{"compound": "Sc2PtCu2", "space_group": "I4/mmm", "method": "PBEsol", "bulk modulus B_0 [GPa]": 130}